DFT results

| Compound | Space group | System | Theory | Remark | Surface energy per unit area [J/m^2] |
|---|---|---|---|---|---|
| PdPtSi2 | Pmn21 | (100) surface, 7.2 Å film | DFT-PBE | - | 1.38 |
| TlInS₂-II(112̄0) surface | - | 3.8 Å thick film | DFT-PBEsol | - | 0.23 |
| ZnBi(0 0 1) surface | Pbca | 12.3 Å thick film | DFT (LDA) | - | 0.29 |
| GeSiCSn(112̄0) surface | P3m1 | 7.4 Å thick film | DFT-PBEsol | - | 0.92 |
| SrScSi₄(1 0 0) surface | I4̄m2 | 8.4 Å thick film | r2SCAN+rVV10 | doubtful: it includes the strain energy of another functional's geometry | 0.90 |
| HfTaC2 | P4/mmm | (110) surface, 9.1 Å film | PET-MAD-S 1.6 (machine-learned potential) | - | 1.62 |
| orthorhombic PtSi(1 0 0) surface | - | 11.2 Å thick film | DFT-PBE | doubtful: it includes the strain energy of another functional's geometry | 1.47 |
| Sn₃SSe₂(101̄0) surface | P3̄m1 | 7.2 Å thick film | DFT (LDA) | doubtful: it includes the strain energy of another functional's geometry | 0.43 |